Simulation summary

Compound	Symmetry	Functional	Remark	Seebeck coefficient at zero doping and T = 600 K [μV/K]	Seebeck coefficient at zero doping and T = 900 K [μV/K]
Hf₂ZrPt₄Sb₄	I4̄2m	r²SCAN + spin-orbit coupling	The undoped crystal's own electrons and holes change the coefficient by 10 μV/K or more up to 10¹⁸ per cm³ at 900 K, and the second set's often at heavier doping and lower temperature too. Those values hang on the gap, and on giving electrons and holes the same relaxation time. HSE06 gives these bands a gap of 1.33 eV	81	17